DFT results

the scandium gold fluoride ScAuF<sub>6</sub> in R-3 was studied in SevenNet-l3i5 (machine-learned potential), where its formation energy equals -2.4 eV/atom. Within PBEsol, MgCd2Zn3S6 in Cm is found to have a formation energy of -0.8 eV/atom. Within RPA@r²SCAN, the sodium zinc gallium oxide NaZn<sub>2</sub>GaO<sub>4</sub> in I-42m (remark: doubtful: the k-mesh, or the interpolation on it, may be too coarse) is found to have a formation energy of -1.9 eV/atom. intermetallic InTl<sub>2</sub> in I4/mmm was studied in vdW-DF-cx, where its formation energy equals 0.0 eV/atom. WVN2 in P-6 was studied in PET-MAD-S 1.6 (machine-learned potential), where its formation energy equals -0.9 eV/atom. the calcium gallium germanide Ca<sub>2</sub>Ga<sub>3</sub>Ge in Cm was studied in BLYP (remark: doubtful: it includes the strain energy of another functional's geometry), where its formation energy equals -0.4 eV/atom. intermetallic TiPt<sub>2</sub>Ni in I-4m2 was studied in r2SCAN, where its formation energy equals -0.8 eV/atom. Within PBEsol, the potassium lithium antimonide KLi<sub>2</sub>Sb in R3m is found to have a formation energy of -0.5 eV/atom. Within BEEF-vdW, AlIn2Te2S2 in Cm (remark: doubtful: it includes the strain energy of another functional's geometry) is found to have a formation energy of -0.4 eV/atom. Be2SbN3 in Cmc21 was studied in LDA, where its formation energy equals -0.7 eV/atom. V3S2Se3Te in Cm was studied in HSE06+D3(BJ), where its formation energy equals -0.9 eV/atom. intermetallic Ni<sub>2</sub>AgIn<sub>3</sub> in Cmmm was studied in HSE06 (remark: doubtful: it includes the strain energy of another functional's geometry), where its formation energy equals -0.2 eV/atom.